Calculations on the Sc2SeS(11-20) surface (space group R3m) (5.5 Å film) with HSE06 yield a vacuum work function of 3.20 eV.